Computed values

| formula | space group | system | method | remark | result |
|---|---|---|---|---|---|
| V₃Cr | P4/mmm, tetragonal | (110) slab, 6.2 Å film | r²SCAN | - | ⟨dNN⟩ 2.480 Å; distance between the top and bottom atomic planes of the slab 4.115 Å; min. internuclear distance 2.448 Å |
| TiIn | - | (001)-oriented film, about 10 Å thick ({10-10} on the underlying hexagonal axes) | HSE | doubtful: the cells may be in different spin or electronic states, so their differences needn't come from the stated change | WF 4.72 eV |
| Ni₇PdCu₄Sn₄ | Pmmm, orthorhombic | - | r²SCAN+rVV10 | - | DOS near EF (about ±0.4 eV) 0.532 states/eV per atom; energy of mixing ΔE_mix (reference states: Pd₂CuSn and Ni₂CuSn, both in space group Pmmm) 14.24 meV per atom |
| CaTl₂Br₄ | C2/m, monoclinic | (001) slab, 15.8 Å film | HSE | - | ⟨dNN⟩ 2.977 Å; distance between the top and bottom atomic planes of the slab 13.62 Å; min. internuclear distance 2.865 Å |
| MgGe₂I₆ | C2/m, monoclinic | - | rVV10 | - | volume per atom 36.1 Å^3/atom |
| La₂Y₃ | R3̄m, rhombohedral | (112̄0) slab, 5.4 Å film | GGA-PBEsol | - | surface energy per unit area 1.09 J m⁻² |
| BaTiS₄ | C2/c, monoclinic | (001) slab, 8.3 Å film | HISS | - | theoretical lowest direct bandgap 2.781 eV |
| Ba₃Mg₄La | P4/mmm, tetragonal | (110) slab, 11.7 Å film | r²SCAN | - | surface energy per unit area 0.51 J m⁻² |
| YNiIn | P31m, trigonal | - | HSE03 | - | DOS near EF (about ±0.4 eV) 0.567 states/eV per atom |
| Ti₂W₃N₅ | P6̄m2, hexagonal | - | AM05 | - | DOS near EF (about ±0.4 eV) 0.318 states/eV per atom |
| MgPt₂Ni | P4/mmm, tetragonal | neutral interstitial O, 32-atom cell | GGA-PBEsol | - | DOS near EF (about ±0.4 eV) 0.885 states/eV per atom; spin polarisation in the vicinity of the Fermi level -16.03 %; total spin moment per cell 5.504 μ_B; highest spin moment of any atom 0.525 μ_B |
| MnCoAlB2 | Amm2 | (010) surface, 8.7 Å film | HSE | - | theoretical band gap Eg 0.00 eV |